First-principles data

AlCo$_{4}$Ni$_{2}$Pt$_{2}$Si$_{3}$ (space group Fmm2) by DFT-PBEsol → average bond length from Al to its 8 closest atoms 2.381 angstrom
Ir6Zn3AlGa2 (space group Immm) by DFT-r2SCAN → average bond length from Al to its 8 closest atoms 2.601 angstrom